α-cristobalite SiO2(101) with 4.9 single silanols per nm², band of the bend of OH bonded to Hf and Si (one mode per cell) at the reacting site after the step O-H* + HfI4 → O-HfI3* + HI, 1.6 nm² cell by rev-vdW-DF2 (remark: not checked against measurements; the product may have lower forms) → infrared intensity (per cell, field normal to the surface) 110 km/mol